Computed values

Formula & Space group & Method & Volume per atom [Å^3/atom] \\
\hline
Na2ZrAs2 & P-3m1 & TPSS & 23.5 \\